Relaxed structures from a DFT study of Zr substituting for Al at the (112)[1-10] symmetric tilt grain boundary in θ-CuAl2

They can include metastable forms and reference structures, such as a clean host or a free molecule. Learned potentials proposed many of the starting structures, and made any amorphous part.

A periodic cell (Al91Cu46Zr), relaxed in r2SCAN with the first 26 atoms held:
138
Lattice="8.4873 4.8752 0 0 9.7504 0 0 0 24.1337" pbc="T T T"
Cu 2.206 10.492 0.028
Al 5.259 6.214 0.235
Cu 5.397 8.657 0.212
Al 5.373 11.349 0.301
Al 1.018 3.475 0.866
Al 1.043 8.431 1.056
Cu 7.33 7.245 1.544
Cu 3.241 7.186 1.645
Cu 7.439 12.091 1.563
Cu 3.236 2.311 1.651
Al 3.938 4.649 1.85
Al 6.684 4.675 1.794
Al 3.839 9.618 1.832
Al 6.823 9.653 1.849
Cu 1.075 7.252 22.241
Cu 5.279 7.357 22.188
Al 4.603 9.841 22.171
Cu 5.276 12.266 22.185
Cu 1.073 2.346 22.286
Al 7.438 8.477 22.813
Al 7.352 13.242 23.09
Al 3.236 3.047 23.456
Al 3.141 7.976 23.458
Al 8.261 5.855 23.911
Al 8.46 10.733 23.936
Cu 2.489 5.522 24.067
Al 1.092 1.1 2.396
Al 1.137 5.88 2.385
Al 5.327 7.282 3.08
Al 5.349 12.117 3.071
Cu 7.464 6.03 3.729
Al 8.273 13.312 3.745
Al 2.426 3.529 3.819
Cu 3.238 5.999 3.807
Al 2.451 8.396 3.817
Al 8.262 8.416 3.758
Cu 3.226 10.886 3.827
Cu 7.499 10.921 3.784
Al 5.36 4.722 4.434
Al 5.36 9.598 4.455
Al 1.109 1.187 5.205
Al 1.132 6.066 5.212
Cu 7.49 4.791 5.804
Al 6.711 7.249 5.832
Cu 7.496 9.689 5.827
Al 4.022 2.356 5.884
Cu 3.249 4.786 5.881
Al 4.013 7.229 5.893
Cu 3.246 9.665 5.881
Al 6.718 12.119 5.852
Al 1.153 3.556 6.495
Al 1.114 8.411 6.49
Al 5.382 4.835 7.225
Al 5.369 9.74 7.27
Al 8.365 6.042 7.795
Cu 7.532 8.492 7.872
Al 8.24 10.942 7.944
Cu 7.494 13.33 7.924
Cu 3.271 3.603 7.99
Al 2.429 6.029 7.972
Cu 3.226 8.451 7.968
Al 2.535 10.917 7.971
Al 5.385 7.213 8.498
Al 5.384 12.075 8.604
Al 1.171 3.696 9.323
Al 1.105 8.635 9.267
Al 6.772 4.897 9.83
Cu 7.699 7.205 9.87
Al 6.714 9.694 9.906
Cu 3.24 2.351 10.101
Al 3.945 4.814 10.105
Cu 3.117 7.261 10.11
Al 3.972 9.643 10.078
Cu 7.444 12.187 10.191
Al 1.009 6.01 10.764
Al 1.213 1.363 11.085
Zr 5.54 6.936 11.343
Al 5.263 11.76 11.334
Al 0.31 8.7 11.791
Al 8.177 8.531 11.901
Cu 6.395 4.151 12.152
Cu 3.049 5.921 12.248
Cu 5.795 9.496 12.266
Al 3.095 3.301 12.37
Al 3.206 8.381 12.398
Al 7.494 11.239 12.821
Al 7.369 6.147 13.403
Cu 1.017 2.512 13.627
Al 1.414 4.946 13.71
Cu 1.161 7.374 13.661
Cu 5.233 12.292 13.715
Al 4.714 5.089 13.813
Cu 5.205 7.579 13.881
Al 1.659 9.92 13.855
Al 4.31 10.038 14.139
Al 7.284 8.902 14.522
Al 7.391 13.421 14.517
Al 3.101 2.549 15.147
Al 3.129 7.372 15.281
Cu 0.983 3.735 15.832
Al 0.202 1.331 15.876
Cu 5.223 3.772 15.882
Al 0.253 6.203 15.851
Cu 0.992 8.603 15.855
Al 5.986 6.261 15.958
Cu 5.225 8.684 16
Al 6.066 11.145 15.965
Al 3.125 5.02 16.533
Al 3.088 9.953 16.614
Al 7.369 8.57 17.331
Al 7.355 13.428 17.308
Al 1.771 2.494 17.945
Cu 1.012 4.921 17.935
Al 1.755 7.368 17.941
Cu 0.982 9.803 17.941
Cu 5.242 4.955 17.987
Al 4.457 7.408 18.029
Cu 5.241 9.863 18.036
Al 4.471 12.291 18
Al 7.362 6.213 18.598
Al 7.381 11.087 18.618
Al 3.127 4.853 19.375
Al 3.112 9.743 19.402
Cu 0.988 1.249 20.023
Al 0.198 3.626 19.998
Cu 1 6.122 20.016
Al 0.204 8.507 20.015
Al 6.028 3.695 20.062
Cu 5.252 6.161 20.068
Al 6.028 8.58 20.089
Cu 5.254 11.032 20.098
Al 3.119 2.513 20.703
Al 3.125 7.397 20.695
Al 7.377 5.929 21.388
Al 7.394 10.921 21.413
Al 1.724 4.75 21.913
Al 1.75 9.657 21.928
Al 4.533 4.93 22.085

A slab (Al91Cu46Zr), relaxed in r2SCAN with the first 26 atoms held:
138
Lattice="8.4873 4.8752 0 0 9.7504 0 0 0 36.73" pbc="T T F"
Al 4.653 9.861 16.33
Cu 5.326 12.283 16.344
Cu 1.134 2.365 16.442
Cu 1.128 7.278 16.404
Cu 5.34 7.372 16.353
Al 7.498 8.501 16.944
Al 7.402 13.268 17.236
Al 3.289 3.054 17.622
Al 3.202 7.982 17.62
Al 0.022 5.878 18.091
Al 8.321 5.877 18.073
Cu 2.542 5.522 18.235
Cu 2.274 10.495 18.33
Al 5.314 6.227 18.544
Cu 5.461 8.673 18.502
Al 5.428 11.358 18.605
Al 1.071 3.484 19.176
Al 1.094 8.432 19.334
Cu 7.394 7.242 19.864
Cu 7.496 12.094 19.878
Cu 3.29 2.313 19.969
Cu 3.291 7.186 19.957
Al 6.75 4.679 20.083
Al 3.899 9.619 20.14
Al 6.899 9.654 20.135
Al 3.986 4.658 20.159
Al 3.214 8.297 6.606
Cu 3.21 5.976 7.165
Al 1.04 4.914 7.316
Al 7.531 6.256 7.347
Al 5.376 4.918 7.356
Al 7.374 11.13 7.356
Cu 1.146 7.373 7.688
Cu 5.279 7.378 7.705
Al 1.472 9.909 7.674
Al 4.947 9.908 7.697
Cu 1.059 2.52 7.856
Cu 5.359 12.273 7.879
Al 3.206 3.651 7.951
Al 7.385 8.646 8.522
Al 7.527 13.519 8.52
Al 3.216 7.104 9.316
Zr 3.215 11.32 9.731
Cu 1.082 3.71 9.928
Al 0.408 6.158 9.871
Al 6.02 6.169 9.902
Cu 1.166 8.629 9.885
Cu 5.261 8.635 9.912
Al 0.246 1.305 9.985
Cu 5.349 3.717 9.95
Al 6.181 11.065 10.009
Al 3.21 4.738 10.677
Al 3.209 9.051 11.152
Al 7.417 8.569 11.342
Al 7.486 13.449 11.343
Cu 1.053 4.905 12.045
Al 1.842 2.528 12.117
Cu 5.357 4.916 12.08
Al 1.711 7.255 12.087
Al 4.703 7.268 12.117
Cu 1.101 9.828 12.052
Cu 5.31 9.838 12.096
Al 4.579 12.293 12.13
Al 7.457 6.21 12.697
Al 7.439 11.089 12.701
Al 3.202 4.883 13.501
Al 3.212 9.752 13.694
Al 0.255 3.647 14.128
Al 0.276 8.531 14.144
Cu 1.067 1.267 14.167
Al 6.112 3.701 14.197
Cu 1.061 6.127 14.165
Cu 5.327 6.153 14.209
Al 6.094 8.588 14.223
Cu 5.332 11.039 14.214
Al 3.193 2.542 14.848
Al 3.193 7.388 14.894
Al 7.455 5.974 15.522
Al 7.45 10.961 15.541
Al 1.771 4.773 16.075
Al 1.776 9.674 16.11
Al 4.617 4.943 16.249
Al 1.146 1.104 20.708
Al 1.186 5.896 20.695
Al 5.378 7.289 21.397
Al 5.402 12.125 21.386
Cu 7.511 6.036 22.042
Al 2.466 3.54 22.135
Cu 3.275 6.014 22.136
Al 2.487 8.415 22.136
Al 8.302 8.422 22.087
Cu 7.55 10.929 22.091
Al 8.312 13.326 22.069
Cu 3.272 10.901 22.161
Al 5.394 4.733 22.742
Al 5.397 9.604 22.742
Al 1.136 1.228 23.543
Al 1.154 6.107 23.552
Cu 7.524 4.833 24.133
Cu 7.528 9.704 24.149
Cu 3.245 4.81 24.218
Al 6.741 7.261 24.15
Cu 3.245 9.687 24.222
Al 6.744 12.14 24.153
Al 4.002 2.393 24.259
Al 4.003 7.266 24.252
Al 1.147 3.569 24.91
Al 1.147 8.448 24.908
Al 5.361 4.92 25.49
Al 5.361 9.792 25.487
Al 8.348 6.105 26.235
Cu 7.502 8.46 26.22
Al 8.346 10.98 26.244
Cu 7.503 13.34 26.212
Cu 3.229 3.637 26.362
Al 2.529 6.093 26.352
Cu 3.234 8.513 26.362
Al 2.531 10.967 26.355
Al 5.31 7.291 26.994
Al 5.309 12.172 26.992
Al 1.041 3.643 27.784
Al 1.04 8.517 27.779
Al 6.484 5.002 27.854
Al 6.468 9.876 27.852
Cu 7.357 7.358 28.543
Cu 7.356 12.227 28.539
Cu 3.259 2.387 28.595
Al 3.438 4.827 28.609
Cu 3.259 7.263 28.593
Al 3.43 9.701 28.619
Al 1.003 1.217 28.954
Al 1.009 6.094 28.955
Cu 5.365 3.725 29.611
Cu 5.362 8.602 29.615
Al 5.342 6.23 29.934
Al 5.336 11.106 29.94
Al 7.64 4.583 30.199
Al 7.635 9.477 30.197

A slab (Al91Cu46Zr), relaxed in r2SCAN with the first 26 atoms held:
138
Lattice="8.4873 4.8752 0 0 9.7504 0 0 0 36.73" pbc="T T F"
Al 4.653 9.861 16.33
Cu 5.326 12.283 16.344
Cu 1.134 2.365 16.442
Cu 1.128 7.278 16.404
Cu 5.34 7.372 16.353
Al 7.498 8.501 16.944
Al 7.402 13.268 17.236
Al 3.289 3.054 17.622
Al 3.202 7.982 17.62
Al 0.022 5.878 18.091
Al 8.321 5.877 18.073
Cu 2.542 5.522 18.235
Cu 2.274 10.495 18.33
Al 5.314 6.227 18.544
Cu 5.461 8.673 18.502
Al 5.428 11.358 18.605
Al 1.071 3.484 19.176
Al 1.094 8.432 19.334
Cu 7.394 7.242 19.864
Cu 7.496 12.094 19.878
Cu 3.29 2.313 19.969
Cu 3.291 7.186 19.957
Al 6.75 4.679 20.083
Al 3.899 9.619 20.14
Al 6.899 9.654 20.135
Al 3.986 4.658 20.159
Al 3.204 8.314 6.543
Al 3.199 3.48 6.977
Cu 3.198 6.041 7.178
Al 7.554 6.23 7.545
Al 7.322 11.101 7.539
Al 1.127 4.961 7.659
Al 5.258 4.967 7.693
Cu 1.132 7.434 7.792
Cu 5.269 7.442 7.808
Cu 1.137 2.537 7.921
Cu 5.263 12.293 7.934
Al 1.748 9.944 7.955
Al 4.638 9.948 7.981
Al 7.389 8.648 8.605
Al 7.49 13.518 8.596
Al 3.202 7.392 9.349
Al 3.204 2.398 9.472
Cu 1.094 3.788 10.005
Cu 5.313 3.794 10.027
Al 0.334 6.22 10.022
Al 6.065 6.237 10.047
Cu 1.068 8.614 10.009
Cu 5.325 8.624 10.043
Al 0.315 1.346 10.063
Al 6.085 11.107 10.082
Al 3.201 5.056 10.681
Al 3.194 9.83 10.711
Al 7.44 8.578 11.438
Al 7.439 13.451 11.436
Al 1.837 2.513 12.097
Cu 1.075 4.945 12.103
Cu 5.318 4.961 12.132
Al 1.841 7.388 12.088
Al 4.54 7.402 12.115
Cu 1.065 9.82 12.104
Cu 5.321 9.84 12.148
Al 4.559 12.283 12.121
Al 7.441 6.225 12.748
Al 7.44 11.099 12.753
Al 3.196 4.884 13.523
Al 3.19 9.727 13.52
Cu 1.066 1.268 14.181
Al 0.257 3.644 14.15
Al 6.099 3.705 14.212
Cu 1.058 6.144 14.174
Cu 5.324 6.173 14.213
Al 0.273 8.526 14.164
Al 6.086 8.586 14.228
Cu 5.315 11.036 14.23
Al 3.189 2.526 14.851
Al 3.191 7.404 14.863
Al 7.442 5.948 15.544
Al 7.451 10.953 15.56
Al 1.782 4.775 16.07
Al 1.818 9.68 16.084
Al 4.596 4.948 16.24
Al 1.145 1.101 20.709
Al 1.186 5.907 20.711
Al 5.369 7.292 21.39
Al 5.406 12.131 21.38
Cu 7.497 6.056 22.031
Cu 3.278 6.012 22.15
Al 8.301 8.434 22.113
Cu 7.545 10.92 22.098
Al 8.321 13.322 22.068
Al 2.47 3.553 22.16
Al 2.495 8.413 22.153
Cu 3.278 10.912 22.155
Al 5.366 4.75 22.742
Al 5.413 9.614 22.73
Al 1.133 1.217 23.516
Al 1.152 6.139 23.55
Cu 7.494 4.835 24.084
Al 6.675 12.138 24.113
Al 6.775 7.27 24.18
Cu 3.263 9.691 24.216
Cu 7.553 9.729 24.207
Al 3.939 2.401 24.289
Cu 3.218 4.845 24.285
Al 4.048 7.267 24.273
Al 1.142 3.553 24.933
Al 1.149 8.462 24.872
Al 5.351 4.909 25.519
Al 5.383 9.814 25.457
Cu 7.404 13.324 26.125
Al 8.351 6.078 26.213
Cu 7.55 8.478 26.294
Cu 3.172 3.645 26.422
Cu 3.361 8.543 26.378
Al 2.537 10.929 26.434
Al 8.306 11.026 26.374
Al 2.543 6.186 26.461
Al 5.364 7.231 27.048
Al 5.268 12.192 27.05
Zr 1.013 8.643 27.801
Al 1.064 3.732 27.911
Al 6.596 4.943 27.893
Al 6.288 9.835 27.866
Al 3.539 4.858 28.635
Cu 7.377 7.422 28.591
Cu 7.284 12.088 28.637
Cu 3.284 2.437 28.686
Cu 3.365 7.275 28.733
Al 3.461 9.715 28.767
Al 1.024 1.36 29.091
Al 1.094 6.155 29.087
Cu 5.402 3.721 29.68
Cu 5.4 8.596 29.751
Al 5.478 6.212 29.947
Al 5.329 11.104 30.036
Al 7.664 9.524 30.115
Al 7.724 4.437 30.185

A slab (Al91Cu46Zr), relaxed in r2SCAN with the first 26 atoms held:
138
Lattice="8.4873 4.8752 0 0 9.7504 0 0 0 36.73" pbc="T T F"
Al 4.653 9.861 16.33
Cu 5.326 12.283 16.344
Cu 1.134 2.365 16.442
Cu 1.128 7.278 16.404
Cu 5.34 7.372 16.353
Al 7.498 8.501 16.944
Al 7.402 13.268 17.236
Al 3.289 3.054 17.622
Al 3.202 7.982 17.62
Al 0.022 5.878 18.091
Al 8.321 5.877 18.073
Cu 2.542 5.522 18.235
Cu 2.274 10.495 18.33
Al 5.314 6.227 18.544
Cu 5.461 8.673 18.502
Al 5.428 11.358 18.605
Al 1.071 3.484 19.176
Al 1.094 8.432 19.334
Cu 7.394 7.242 19.864
Cu 7.496 12.094 19.878
Cu 3.29 2.313 19.969
Cu 3.291 7.186 19.957
Al 6.75 4.679 20.083
Al 3.899 9.619 20.14
Al 6.899 9.654 20.135
Al 3.986 4.658 20.159
Al 3.196 8.267 6.598
Al 3.195 3.453 6.875
Cu 3.194 5.959 6.928
Al 7.546 6.2 7.448
Al 7.318 11.069 7.449
Al 1.162 4.952 7.644
Al 5.215 4.954 7.673
Cu 1.101 7.399 7.709
Cu 5.285 7.405 7.726
Cu 1.128 2.505 7.844
Al 1.621 9.874 7.835
Al 4.753 9.875 7.866
Cu 5.257 12.258 7.859
Al 7.402 8.614 8.539
Al 7.47 13.486 8.53
Al 3.193 2.18 9.28
Zr 3.193 6.624 9.613
Cu 1.117 3.777 9.929
Cu 1.052 8.53 9.944
Al 0.355 1.3 9.993
Cu 5.283 3.777 9.951
Al 0.233 6.188 9.982
Al 6.155 6.199 10
Cu 5.333 8.537 9.974
Al 6.035 11.055 10.016
Al 3.191 9.601 10.59
Al 3.199 4.285 11.074
Al 7.453 8.582 11.368
Al 7.422 13.455 11.366
Al 1.758 2.407 12.101
Cu 1.08 4.943 12.075
Cu 5.313 4.951 12.106
Al 1.833 7.402 12.107
Al 4.544 7.415 12.125
Cu 1.054 9.793 12.058
Cu 5.328 9.807 12.105
Al 4.643 12.176 12.134
Al 7.439 6.221 12.716
Al 7.436 11.086 12.722
Al 3.185 9.752 13.475
Al 3.199 4.872 13.673
Al 0.256 3.642 14.148
Al 0.266 8.536 14.143
Cu 1.059 1.259 14.176
Al 6.101 3.702 14.219
Cu 1.057 6.148 14.16
Cu 5.322 6.175 14.195
Al 6.09 8.587 14.209
Cu 5.317 11.027 14.228
Al 3.193 7.427 14.843
Al 3.183 2.502 14.893
Al 7.435 5.968 15.529
Al 7.457 10.962 15.546
Al 1.754 4.772 16.089
Al 1.815 9.68 16.08
Al 4.596 4.951 16.244
Al 1.144 1.11 20.708
Al 1.189 5.894 20.693
Al 5.377 7.29 21.396
Al 5.404 12.124 21.385
Cu 7.509 6.037 22.042
Al 2.466 3.541 22.136
Cu 3.278 6.014 22.137
Al 2.49 8.414 22.134
Al 8.302 8.422 22.086
Cu 7.555 10.929 22.089
Al 8.313 13.326 22.066
Cu 3.271 10.901 22.157
Al 5.395 4.73 22.741
Al 5.398 9.608 22.74
Al 1.137 1.229 23.54
Al 1.156 6.106 23.552
Cu 7.526 4.832 24.13
Cu 7.528 9.704 24.147
Al 6.743 12.139 24.149
Cu 3.247 4.809 24.216
Al 6.743 7.26 24.151
Cu 3.245 9.688 24.221
Al 4.004 2.392 24.256
Al 4.003 7.265 24.252
Al 1.147 3.567 24.907
Al 1.149 8.448 24.908
Al 5.363 4.916 25.489
Al 5.361 9.792 25.486
Al 8.351 6.104 26.233
Cu 7.503 8.46 26.218
Al 8.348 10.98 26.241
Cu 7.506 13.339 26.209
Al 2.529 6.093 26.349
Cu 3.231 3.636 26.359
Cu 3.236 8.513 26.36
Al 2.533 10.966 26.355
Al 5.312 7.288 26.99
Al 5.312 12.172 26.991
Al 1.044 3.642 27.781
Al 1.042 8.517 27.778
Al 6.471 9.875 27.85
Al 6.488 5.001 27.851
Cu 7.359 7.357 28.541
Cu 7.36 12.226 28.537
Cu 3.261 2.386 28.594
Al 3.442 4.826 28.605
Cu 3.262 7.262 28.59
Al 3.431 9.7 28.619
Al 1.005 1.217 28.954
Al 1.011 6.092 28.952
Cu 5.368 3.724 29.607
Cu 5.365 8.601 29.613
Al 5.345 6.228 29.93
Al 5.338 11.104 29.936
Al 7.644 4.579 30.196
Al 7.638 9.474 30.195

A slab (Al91Cu46Zr), relaxed in r2SCAN with the first 26 atoms held:
138
Lattice="8.4873 4.8752 0 0 9.7504 0 0 0 36.73" pbc="T T F"
Al 4.653 9.861 16.33
Cu 5.326 12.283 16.344
Cu 1.134 2.365 16.442
Cu 1.128 7.278 16.404
Cu 5.34 7.372 16.353
Al 7.498 8.501 16.944
Al 7.402 13.268 17.236
Al 3.289 3.054 17.622
Al 3.202 7.982 17.62
Al 0.022 5.878 18.091
Al 8.321 5.877 18.073
Cu 2.542 5.522 18.235
Cu 2.274 10.495 18.33
Al 5.314 6.227 18.544
Cu 5.461 8.673 18.502
Al 5.428 11.358 18.605
Al 1.071 3.484 19.176
Al 1.094 8.432 19.334
Cu 7.394 7.242 19.864
Cu 7.496 12.094 19.878
Cu 3.29 2.313 19.969
Cu 3.291 7.186 19.957
Al 6.75 4.679 20.083
Al 3.899 9.619 20.14
Al 6.899 9.654 20.135
Al 3.986 4.658 20.159
Al 3.207 8.294 6.421
Al 3.268 3.426 6.883
Cu 3.258 6.024 7.047
Zr 7.167 10.626 7.445
Al 7.606 6.088 7.47
Al 5.27 4.968 7.692
Cu 1.118 7.309 7.744
Cu 5.349 7.517 7.713
Cu 1.211 2.449 7.868
Al 1.346 4.879 7.883
Al 1.63 9.797 7.858
Cu 5.222 12.284 7.941
Al 4.367 9.982 8.054
Al 7.482 13.304 8.493
Al 7.535 8.305 8.822
Al 3.224 7.424 9.215
Al 3.2 2.454 9.489
Al 0.361 1.288 10.044
Cu 5.284 3.834 10.006
Al 0.248 6.197 9.995
Al 6.052 6.234 10.022
Cu 1.057 8.581 9.977
Cu 5.358 8.645 9.995
Cu 1.14 3.703 10.098
Al 6.046 11.137 10.066
Al 3.173 5.125 10.654
Al 3.196 9.81 10.693
Al 7.431 13.456 11.386
Al 7.439 8.54 11.538
Al 1.877 2.493 12.149
Cu 1.061 4.961 12.105
Cu 5.313 4.983 12.117
Al 1.822 7.373 12.064
Al 4.529 7.421 12.106
Cu 1.074 9.798 12.092
Cu 5.324 9.842 12.132
Al 4.577 12.298 12.118
Al 7.435 11.114 12.736
Al 7.445 6.19 12.76
Al 3.184 4.895 13.511
Al 3.202 9.726 13.509
Cu 1.072 1.249 14.183
Al 0.262 3.637 14.165
Al 6.094 3.713 14.205
Cu 1.05 6.148 14.182
Cu 5.31 6.171 14.213
Al 0.268 8.522 14.157
Al 6.08 8.586 14.228
Cu 5.317 11.039 14.226
Al 3.186 2.53 14.845
Al 3.187 7.404 14.858
Al 7.44 5.954 15.536
Al 7.447 10.953 15.558
Al 1.781 4.776 16.072
Al 1.81 9.678 16.089
Al 4.598 4.946 16.244
Al 1.145 1.102 20.709
Al 1.186 5.893 20.692
Al 5.376 7.289 21.395
Al 5.402 12.125 21.388
Cu 7.509 6.039 22.042
Al 2.463 3.541 22.135
Cu 3.274 6.016 22.136
Al 2.488 8.416 22.135
Al 8.3 8.425 22.088
Cu 7.551 10.93 22.091
Al 8.31 13.327 22.07
Cu 3.27 10.902 22.159
Al 5.394 4.735 22.739
Al 5.397 9.606 22.741
Al 1.135 1.229 23.541
Al 1.154 6.107 23.55
Cu 7.523 4.835 24.132
Al 6.74 7.263 24.15
Al 6.74 12.141 24.149
Cu 3.242 4.81 24.216
Cu 3.244 9.689 24.222
Cu 7.526 9.706 24.15
Al 4.002 2.394 24.256
Al 4.001 7.266 24.251
Al 1.144 3.568 24.908
Al 1.146 8.45 24.906
Al 5.357 4.919 25.485
Al 5.36 9.793 25.489
Al 8.348 6.105 26.237
Cu 7.501 8.46 26.22
Al 8.345 10.982 26.24
Cu 7.503 13.341 26.209
Al 2.527 6.093 26.349
Cu 3.227 3.637 26.359
Cu 3.232 8.513 26.36
Al 2.531 10.967 26.355
Al 5.308 7.294 26.992
Al 5.307 12.172 26.989
Al 1.039 3.641 27.782
Al 6.471 5.001 27.845
Al 1.041 8.52 27.777
Al 6.475 9.88 27.853
Cu 7.356 7.35 28.541
Cu 7.354 12.235 28.534
Cu 3.26 2.388 28.595
Al 3.43 4.827 28.609
Cu 3.255 7.263 28.592
Al 3.432 9.701 28.617
Al 1.009 1.218 28.955
Al 1 6.094 28.951
Cu 5.361 3.726 29.608
Cu 5.363 8.601 29.61
Al 5.333 6.23 29.929
Al 5.341 11.105 29.939
Al 7.635 4.597 30.188
Al 7.636 9.464 30.197

A slab (Al91Cu46Zr), relaxed in r2SCAN with the first 26 atoms held:
138
Lattice="8.4873 4.8752 0 0 9.7504 0 0 0 36.73" pbc="T T F"
Al 4.653 9.861 16.33
Cu 5.326 12.283 16.344
Cu 1.134 2.365 16.442
Cu 1.128 7.278 16.404
Cu 5.34 7.372 16.353
Al 7.498 8.501 16.944
Al 7.402 13.268 17.236
Al 3.289 3.054 17.622
Al 3.202 7.982 17.62
Al 0.022 5.878 18.091
Al 8.321 5.877 18.073
Cu 2.542 5.522 18.235
Cu 2.274 10.495 18.33
Al 5.314 6.227 18.544
Cu 5.461 8.673 18.502
Al 5.428 11.358 18.605
Al 1.071 3.484 19.176
Al 1.094 8.432 19.334
Cu 7.394 7.242 19.864
Cu 7.496 12.094 19.878
Cu 3.29 2.313 19.969
Cu 3.291 7.186 19.957
Al 6.75 4.679 20.083
Al 3.899 9.619 20.14
Al 6.899 9.654 20.135
Al 3.986 4.658 20.159
Al 3.226 8.294 6.537
Al 3.181 3.477 6.993
Cu 3.219 6.012 7.175
Al 7.572 6.136 7.609
Al 5.287 4.901 7.683
Al 1.102 4.999 7.657
Cu 1.226 7.424 7.823
Cu 5.294 7.412 7.794
Cu 1.098 2.551 7.898
Al 1.746 9.931 7.947
Al 4.589 9.927 8.006
Cu 5.206 12.24 7.961
Al 7.462 13.203 8.516
Al 7.394 8.646 8.642
Al 3.228 7.399 9.35
Al 3.171 2.399 9.48
Cu 1.087 3.777 10.023
Cu 5.299 3.783 10.019
Al 0.306 6.208 9.994
Al 6.055 6.211 10.042
Cu 1.03 8.613 9.981
Cu 5.337 8.608 10.036
Al 6.092 11.078 10.016
Al 0.309 1.357 10.08
Al 3.194 5.051 10.673
Al 3.187 9.813 10.696
Al 7.427 13.435 11.419
Al 7.437 8.586 11.455
Al 1.853 2.515 12.114
Cu 1.075 4.949 12.105
Cu 5.317 4.95 12.129
Al 1.823 7.38 12.072
Al 4.529 7.396 12.111
Cu 1.058 9.809 12.093
Cu 5.317 9.836 12.139
Al 4.578 12.266 12.106
Al 7.435 11.094 12.743
Al 7.437 6.218 12.751
Al 3.193 4.882 13.524
Al 3.19 9.721 13.51
Cu 1.069 1.26 14.176
Al 0.26 3.64 14.152
Al 6.097 3.701 14.21
Cu 1.057 6.143 14.182
Cu 5.319 6.169 14.211
Al 0.269 8.522 14.161
Al 6.085 8.583 14.223
Cu 5.31 11.029 14.231
Al 3.188 2.521 14.853
Al 3.188 7.401 14.86
Al 7.443 5.95 15.541
Al 7.449 10.951 15.554
Al 1.777 4.772 16.075
Al 1.815 9.68 16.083
Al 4.595 4.946 16.24
Al 1.139 1.104 20.712
Al 1.182 5.895 20.696
Al 5.376 7.293 21.392
Al 5.403 12.132 21.387
Al 2.475 3.541 22.129
Cu 3.276 6.014 22.123
Cu 7.503 6.036 22.059
Al 2.5 8.417 22.13
Al 8.3 8.425 22.097
Cu 3.277 10.902 22.144
Cu 7.548 10.931 22.103
Al 8.309 13.332 22.073
Al 5.4 4.743 22.783
Al 5.413 9.608 22.776
Al 1.149 1.215 23.535
Al 1.166 6.084 23.549
Al 4.053 2.385 24.218
Cu 3.288 4.815 24.202
Cu 7.522 4.835 24.166
Al 4.064 7.266 24.209
Al 6.762 7.271 24.197
Cu 3.299 9.696 24.204
Cu 7.533 9.698 24.17
Al 6.752 12.142 24.184
Al 1.167 3.557 24.829
Al 1.173 8.457 24.777
Al 5.438 9.8 25.64
Al 5.406 4.932 25.65
Al 8.312 10.977 26.206
Cu 3.316 3.598 26.297
Al 2.567 6.092 26.282
Al 8.306 6.095 26.264
Cu 3.347 8.51 26.314
Cu 7.532 8.495 26.282
Al 2.553 10.94 26.328
Cu 7.508 13.389 26.259
Al 5.433 7.279 27.042
Al 5.427 12.143 27.014
Al 1.184 8.489 27.449
Al 1.191 3.533 27.554
Al 7.168 9.737 28.388
Al 3.603 4.766 28.47
Al 7.346 4.82 28.509
Cu 7.558 12.177 28.455
Cu 3.348 2.336 28.563
Cu 3.332 7.225 28.588
Cu 7.504 7.268 28.571
Al 3.44 9.628 28.62
Al 1.213 5.987 28.826
Al 1.156 1.24 29.164
Cu 5.481 3.634 29.484
Cu 5.418 8.536 29.542
Al 5.441 6.159 29.763
Al 5.253 11.036 29.882
Al 1.101 8.388 30.134
Al 0.576 3.731 30.224
Zr 7.851 11.09 30.875
